DD-PBE0 on HSE06 geometries predicts that a pair made of substitutional Sc on the Hf site and substitutional Mg on the Hf site in baddeleyite-type hafnium oxide (charge 0, spin 1/2, about C1 symmetry, nucleus: Sc with 7 O at 2.10 to 2.28 Å, part of the defect, 2.28 Å from the atom with the most spin) (remark: not checked against measurements) has an eQV_zz/h at the ⁴⁵Sc nucleus of -17.9 MHz. r²SCAN on HSE06 geometries predicts that Sc on Ga's site next to a vacancy of Ga in wurtzite GaN [P63mc] (charge 0, spin 3/2, about Cs symmetry, nucleus: Sc with 4 N at 1.99 to 2.11 Å, part of the defect, 4.63 Å from the atom with the most spin) (remark: not checked against measurements; the sign means little, as η is near 1) has an eQV_zz/h at the ⁴⁵Sc nucleus of 12.7 MHz. r²SCAN on HSE06 geometries gives a pair made of substitutional Sc on the Hf site and substitutional C on the O site in ordered Hf0.5Zr0.5O2 [Pc, monoclinic] (polar orthorhombic phase, Hf and Zr in alternate (001) planes, charge +2, spin 1/2, on the O site with 1 Hf and 2 Zr at a mean 2.11 Å, about C1 symmetry, nucleus: Sc with 6 O at 2.04 to 2.17 Å and 1 C at 2.26 Å, part of the defect, 2.26 Å from the atom with the most spin) (remark: not checked against measurements) an eQV_zz/h at the ⁴⁵Sc nucleus of 20.8 MHz. r²SCAN on HSE06 geometries gives a pair made of substitutional Sc on the Zr site and substitutional F on the O site in m-zirconia (charge +1, spin 1/2, on the O site with 3 Zr at a mean 2.09 Å, about C1 symmetry, nucleus: Sc with 6 O at 2.08 to 2.22 Å and 1 F at 2.19 Å, part of the defect, 2.16 Å from the atom with the most spin) (remark: not checked against measurements) an eQV_zz/h at the ⁴⁵Sc nucleus of -16.4 MHz.